Simulation summary

* wurtzite GaN doped with 8.33% Lu on the cation sites, (0001)-oriented film at -2% biaxial strain, single Ga44Lu4N48 special quasirandom structure, lowest unconstrained polarization-switching path found for 48 formula units: DFT (r2SCAN) (remark: not checked against measurements) energy barrier for polarization reversal 109.2 meV per formula unit
* reaction CH2CHCH2* + O* → CH2CCH2* + OH* on the Ir(211) surface: r2SCAN+rVV10//rev-vdW-DF2 (remark: the same calculation in rev-vdW-DF2 missed its lab check; a much lower path may exist) activation barrier from reactants adsorbed at infinite separation 2.27 eV
* gaseous CH3CH2CH(CH3)NC(CH3)CH2CH3: ωB97M-V//ωB97X-D3(BJ) (remark: not checked against measurements) IE_ad 7.98 eV
* ordered Hf0.5Zr0.5O2 (space group #4), substitutional arsenic impurity at the oxygen site, ordered alloy, substitution at a 2a site surrounded by 2 zirconium, 1 hafnium and 1 oxygen atoms, on average 2.21 Å away: r2SCAN with HSE06 band edges (remark: the host's gap may be too narrow; this method missed its lab check) (+3/+1) charge transition level above the VBM 2.56 eV, (+3/+1) charge transition level below the CBM 3.14 eV